DFT results

HSE06 hybrid DFT gives MgCd3S4 (space group P-43m) a calculated band gap of 2.70 eV.

r2SCAN meta-GGA predicts that MoNi4Pt3 (space group I4/mmm) has an electrons per atom (filled shells, Mo 4d) of 5.3, a band centre from the Fermi level (filled shells, Mo 4d) of -3.48 eV, an electrons per atom (filled shells, Ni 3d) of 8.8, a band centre from the Fermi level (filled shells, Ni 3d) of -2.06 eV, an electrons per atom (filled shells, Pt 5d) of 9.0 and a band centre from the Fermi level (filled shells, Pt 5d) of -3.93 eV.

r2SCAN meta-GGA predicts that LaCoAl3 (space group Pnma) has a field gradient Vzz (La) of 13.6 ×10²¹ V/m², a field gradient's asymmetry (La) of 0.17, a quadrupole coupling size (La) of 67.9 MHz, a highest NQR line (La) of 14.5 MHz, a field gradient Vzz (Co) of 1.96 ×10²¹ V/m² and a field gradient's asymmetry (Co) of 0.93.

r²SCAN shifted to the HSE06 gap gives In2WO6 (space group P42/mnm) a refractive index at long wavelengths of 2.18, an electronic permittivity of 4.74, a refractive index at 589 nm of 2.26, a birefringence at long wavelengths of 0.104, a birefringence at 589 nm of 0.107 and a Abbe number of 20.

r2SCAN meta-GGA gives LaMgGe2 (space group Pnma) a field gradient Vzz (La) of -6.66 ×10²¹ V/m², a field gradient's asymmetry (La) of 0.37, a quadrupole coupling size (La) of 33.2 MHz, a highest NQR line (La) of 7.01 MHz, a field gradient Vzz (Mg) of -0.51 ×10²¹ V/m² and a field gradient's asymmetry (Mg) of 0.57.

r2SCAN meta-GGA predicts that Sc2NiRu3 (space group R-3m) has a formation energy of -0.42 eV/atom.

r2SCAN meta-GGA gives LiYSiO4 (space group P21/c) a shear modulus of 57.3 GPa, a Young's modulus of 148 GPa, a Poisson ratio of 0.29, a density of 3.76 g/cm³, a hydrostatic bulk modulus of 119 GPa and a universal anisotropy index of 0.25.

r2SCAN meta-GGA gives NbRh6Sn (space group P4/mmm) (remark: metallic, and in good metals electrons carry most of the heat) a bulk over shear modulus of 1.99, a longitudinal sound speed of 5.91 km/s, a transverse sound speed of 3.25 km/s, a mean sound speed of 3.62 km/s, a Debye temperature of 439 K and a minimum lattice thermal conductivity of 1.1 W/(m K).

r²SCAN+rVV10 gives GaOBr (gallium oxybromide) (space group Pca21) a formation energy of -1.59 eV/atom.

r²SCAN+rVV10 predicts that CsRbAs2P (space group Fmmm) has a formation energy of -0.56 eV/atom.

r2SCAN meta-GGA predicts that D019 Ti3Ga (space group P63/mmc) has an elastic constant (C11) of 194 GPa, an elastic constant (C12) of 104 GPa, an elastic constant (C13) of 71.2 GPa, an elastic constant (C33) of 248 GPa and an elastic constant (C44) of 66.1 GPa.

r2SCAN meta-GGA predicts that Sc2Mn3Co (space group Cmcm) has a field gradient Vzz (Sc) of 1.17 ×10²¹ V/m², a field gradient's asymmetry (Sc) of 0.65, a quadrupole coupling size (Sc) of 6.23 MHz, a highest NQR line (Sc) of 1.27 MHz, a field gradient Vzz (Co) of -2.88 ×10²¹ V/m² and a field gradient's asymmetry (Co) of 0.94.